Computed values

Formula & Case & Functional & Theoretical largest spacing between adjacent energy levels near the Fermi level [eV] & Total magnetic moment per cell [Bohr magnetons] & max. atomic spin moment ms [Bohr magnetons] \\
\hline
InTe & V_In^{0} defect in a sheet, periodic cell with 36 atoms & HISS & 1.408 & 1 & 0.086 \\